First-principles data

[PBEsol ΔSCF on r2SCAN+rVV10 geometries] (101) face of alpha-cristobalite SiO2 carrying 4.9 hydroxyls per square nanometre as single silanols, C atom (bonded to 2 H, and to O and Si of the surface) of intact adsorbed CH2, coverage 0.61 per nm² (remark: its lab check passed, but had no case like this; at best metastable, as a reacted form is lower): binding energy Eb of the carbon 1s level with respect to the vacuum level of the surface without adsorbates (calibrated to one measured line) = 291.30 eV
[HSE06 ΔSCF on r2SCAN+rVV10 geometries] OH-terminated m-HfO2(-111) (terminal OH: 2.3 nm⁻², bridging OH: 2.3 nm⁻²), C atom (in C6H6N; bonded to H and 2 C; one of 5 alike) of the adsorbed product of the step OH* + aniline → NHPh* + H2O, coverage 0.76 per nm² (remark: its lab check passed, but had no case like this; the product may have lower forms): binding energy Eb of the carbon 1s level with respect to the vacuum level of the surface without adsorbates (calibrated to one measured line) = 289.29 eV
[r2SCAN ΔSCF on r2SCAN+rVV10 geometries] pristine ruthenium (0001) substrate, C atom (in C4H12N2Ti; bonded to 3 H and N; one of 4 alike) of the adsorbed product of the step Ti(NMe2)3* → Ti(NMe2)2* + NMe2* (earlier: Ti(NMe2)4 dissociates at its bond to NMe2), coverage 0.99 per nm² (remark: its lab check passed, but had no case like this; the product may have lower forms): BE(C 1s) relative to the Fermi edge with single-line experimental calibration = 285.40 eV
[RPBE ΔSCF on r2SCAN+rVV10 geometries] p(2×2)-O/Ir(111) (0.25 ML, fcc hollow), C atom (bonded to 3 H and Si; one of 3 alike) of intact adsorbed SiMe3(NMe2), coverage 0.98 per nm² (remark: its lab check passed, but had no case like this; at best metastable, as a reacted form is lower): BE(C 1s) relative to the Fermi edge with single-line experimental calibration = 283.93 eV
[RPBE ΔSCF on r2SCAN+rVV10 geometries] pristine molybdenum (110) substrate, C atom (in C6H13S; bonded to 2 H, C and S) of reacted HexSH (split into C6H13S (on Mo) and H (on Mo)), coverage 0.89 per nm² (remark: its lab check passed, but had no case like this; other products may be lower): BE(C 1s) relative to the Fermi edge with single-line experimental calibration = 284.93 eV
[HSE06 ΔSCF on r2SCAN+rVV10 geometries] clean (0001) face of Al2O3 in the alpha phase, C atom (in C4H10AlO; bonded to H, O and 2 C) of reacted AlMe2(OiPr) (split into C4H10AlO (on Al and O) and CH3 (on Al)), coverage 0.73 per nm² (remark: its lab check passed, but had no case like this; other products may be lower): binding energy Eb of the carbon 1s level with respect to the vacuum level of the surface without adsorbates (calibrated to one measured line) = 292.14 eV
[r2SCAN ΔSCF on r2SCAN+rVV10 geometries] clean RuAl(110) slab, C atom (bonded to H and 2 C) of intact adsorbed aniline, coverage 1.00 per nm² (remark: its lab check passed, but had no case like this): BE(C 1s) relative to the Fermi edge with single-line experimental calibration = 284.34 eV
[r2SCAN ΔSCF on r2SCAN+rVV10 geometries] Si(100)-(2×1), with one Cl on each dimer atom, C atom (in C7H6O; bonded to 3 C) of reacted benzaldehyde (inserted into a surface Si-Si bond), coverage 0.85 per nm² (remark: its lab check passed, but had no case like this; other products may be lower): binding energy Eb of the carbon 1s level with respect to the vacuum level of the surface without adsorbates (calibrated to one measured line) = 289.65 eV